DFT results

Compound & System & Theory & Vibrational frequency of B in the fixed host (lower of two modes across the path) [cm⁻¹] & Vibrational frequency of B in the fixed host (higher of two modes across the path) [cm⁻¹] \\
\hline
the transition state for diffusion of B into the Al/Ru-terminated RuAl(110) surface & 1.3 B atoms/nm², between its most stable site on the surface and that up to 2.15 Å deep & rev-vdW-DF2 & 579 & 705 \\